First-principles data

## SiOCH, modeled as methylated amorphous SiO₂ with 2.8 Si-CH₃ and 1.4 OH per nm², reaction O-H* + B2H6 → O-BH2* + BH3* + H2 (with further changes of bonds), 1.45 nm² supercell
r²SCAN+rVV10 results
remark: not checked against measurements; one patch of a glass that a learned potential made; other bonds change too; the slab may have a lower form
ΔE, separated reactants → adsorbed products: 0.03 eV
reaction energy including product desorption, relative to the separated reactants: 0.36 eV
by-product desorption energy: 0.32 eV

## Mo in Im-3m
PBEsol + Boltzmann transport results
ρ_ph(295 K): 5.18 μΩ·cm
ρ_ph(373 K): 6.77 μΩ·cm
ρ_ph(673 K): 12.8 μΩ·cm

## hydrogen-terminated Ge(111) surface, reaction SiH2Cl2(g) + H* → SiHCl2* + H2(g) (exchange with a surface group; the two bonds swap partners) at a surface Ge atom, 1.25 nm² surface cell
RPBE//r²SCAN+rVV10 results
remark: not checked against measurements
E_a from the adsorbed state: 2.33 eV
E_TS relative to separated reactants: 2.54 eV
E_a,rev (from adsorbed products): 2.44 eV
energetic span of the reaction path, desorption included (largest rise from any state to a later one): 2.54 eV

## amorphous In₂O₃, O atom (neighbours In at 2.06 Å (which has 5 O), In at 2.15 Å (6 O), In at 2.17 Å (5 O)), melt-quench model no. 4, without defects, 1 eV smearing, energy calibration from the experimental ZnO peak position
r²SCAN with a full core hole results
remark: not checked against measurements; a learned potential made the glass
absolute height of the 1st of 4 peaks in the oxygen K-edge absorption spectrum: 0.72 Mb
O K-edge XAS intensity at the top of peak 2 of 4 (as a cross section): 0.80 Mb
O K-edge absorption cross section at the 3rd of 4 peaks: 0.47 Mb
σ_peak (O K-edge, peak 4 of 4): 0.37 Mb

## zinc-blende ZnSe, Sn substitutional on Se
r²SCAN with HSE06 band edges results
remark: may be too deep; the host's gap may be too narrow
(+/2+) level relative to the valence band maximum: 0.40 eV
(+/2+) level's depth below the conduction band minimum: 2.02 eV
(0/+) level relative to the valence band maximum: 0.93 eV
(0/+) level's depth below the conduction band minimum: 1.49 eV

## gas-phase reaction BCl3(py) → BCl3 + pyridine, py: pyridine
ωB97M-V//PBE0-D3(BJ) results
remark: this method missed its lab check
DH_298 (bond dissociation enthalpy): 111.8 kJ mol⁻¹
Gibbs free energy of reaction at 298 K and 1 bar: 62 kJ mol⁻¹
Gibbs free energy of reaction at 500 K and 1 bar: 27 kJ mol⁻¹
Gibbs free energy of reaction at 700 K and 1 bar: -6 kJ mol⁻¹

## hydroxylated m-HfO₂(-111) with 2.3 terminal and 2.3 bridging OH groups per nm², band of the W-O stretch of O bonded to W (mixed with the bend of OH bonded to two Hf; one mode per cell) at the reacting site after the step O-H* + WF6 → O-WF5* + HF, cell area 1.3 nm²
PBEsol results
remark: such values missed their lab check in r2SCAN+rVV10; the product may have lower forms
harmonic vibrational frequency: 970 1/cm

## gaseous GeCl3(OtBu)⁺, doublet, cation of: (tert-butoxy)trichlorogermane
ωB97X-D3(BJ) results
remark: the ion is at best metastable
OtBu Hirshfeld spin population: 0.97

## corundum (Al₂O₃), Rh interstitial defect, overall spin moment 0 μB when the defect charge is +3, 1 μB when it is +2, metastable arrangement when it is +3
r2SCAN results
remark: from an extrapolated curve; such barriers missed their lab check, and real ones can be far lower
classical barrier to electron trapping by the defect in charge state +3, from configuration-coordinate curves: 1.80 eV

## CH₂CHCH adsorbed on the Rh (211) facet
optB88-vdW//rev-vdW-DF2 results
remark: the same calculation in rev-vdW-DF2 missed its lab check
formation energy relative to CH₄(g) and H₂(g): 2.13 eV

## gaseous HfOBr2, name: dibromooxohafnium
ωB97M-V//ωB97X-D3(BJ) results
remark: not checked against measurements
vertical ionization energy: 10.86 eV
ionization energy (adiabatic): 10.21 eV
vertical first electron affinity: 2.08 eV
EA_adiab: 2.15 eV
vertical detachment energy of the anion: 2.31 eV

## β-Ga₂O₃, N substitutional on O, threefold-coordinated O site with two tetrahedral Ga neighbors, neutral charge state, 1 unpaired electron, defect concentration 1 × 10²⁰ cm⁻³
HSE06 (partly with r²SCAN force constants) + T-matrix and Boltzmann transport results
remark: the same calculation in r2SCAN missed its lab check; leaves out scattering by the defect's spin or reorientation; the longest shear waves are probably too slow
average inverse relaxation time for phonon-defect scattering at 1 THz (force-constant change ΔK only): 0.021 ns⁻¹

## amorphous multicomponent oxide with In, Ga and Zn cations in a mole ratio of 4:2:3, O atom (bonded to 2 In, 1 Ga and 1 Zn; 2.92 Å from the defect) at an O vacancy holding one H (charge -1; as H on metal; the missing O was bonded to 2 In and 2 Zn; nearest metals Zn at 1.8 Å, Zn at 1.9 Å, In at 2.1 Å, In at 2.5 Å and Zn at 3.6 Å)
r2SCAN results
remark: not checked against measurements; a learned potential made the glass; it may ionize in a larger cell; metals trap two of the electrons, and in HSE06 such forms are almost never as stable as charge +1; without the cell's charged background, about 0.2 eV higher per unit of positive charge; with the core hole its sign may differ
initial-state oxygen 1s core-electron binding energy minus its mean value in the film without defects: 0.26 eV
O 1s binding energy shift in the initial-state approximation, relative to the same atom without the defect: 0.18 eV

## reaction Ru(cymene)(tmm)* → Ru(tmm)* + cymene* on Ru(0001), cymene: p-cymene, tmm: trimethylenemethane
harmonic transition-state theory on rev-vdW-DF2 results
remark: this method missed its lab check on barriers; DFT didn't follow the whole path; the saddle is mainly another motion than the bond's breaking
log10 k_f(200 °C) in s⁻¹: 4.1
log10 k_f(300 °C) in s⁻¹: 5.6
log10 k_f(400 °C) in s⁻¹: 6.7
lg(k_rev/s⁻¹) at 300 °C, site-normalised, unit coverages: -20.7
base-10 logarithm of the reactive sticking coefficient at 300 °C: 0.0

## the gas-phase dissociative electron attachment e⁻ + AlMe2(CF3) → AlMe2⁻ + CF3
PBE0-D3(BJ)//ωB97X-D3(BJ) results
remark: not checked against measurements
thermochemical onset at 0 K: 2.54 eV

## gaseous WHBr4
PBE0-D3(BJ) results
dipole moment of the molecule, μ: 0.45 D
E_HOMO: -6.42 eV
calculated HOMO-LUMO separation: 2.52 eV
vibrational zero-point energy: 29.9 kJ mol⁻¹
S°_298: 427 J/(mol K)
harmonic ν̃ of the most intense IR band: 263 1/cm